Q: What does DD-PBE0 on HSE06 geometries give for Mg on B's site in BN (F-43m) (charge +1, spin 1, about C3v symmetry, nucleus: N with 4 B at 1.55 to 1.57 Å, 2.37 Å from the atom with the most spin, mean of 3 alike) (remark: probably depends on the cell's size)?
A: The isotropic hyperfine parameter A_iso of ¹⁴N is 1.45 MHz, the ¹⁴N anisotropic hyperfine constant b (A∥ = a + 2b) is 1.48 MHz, the quadrupolar coupling constant CQ for nitrogen-14 is 0.39 MHz and the net spin within the atom's Voronoi cell is 0.047 electrons.

Q: What does r2SCAN+rVV10//rev-vdW-DF2 give for the surface reaction AlHCl_ads → AlH_ads + Cl_ads on RuAl(110), Al/Ru termination (remark: the same calculation in rev-vdW-DF2 missed its lab check; the slab's lower magnetic state isn't used)?
A: The activation barrier relative to the adsorbed reactant is 0.89 eV.